r²SCAN predicts that the W-O pair (W on Mo's site and interstitial O) in Mo (Im-3m) (108-site supercell, 2.05 Å apart, sharing 2 host neighbours, O beside 3 Mo) has a d_min(O-Mo) of 1.94 Å.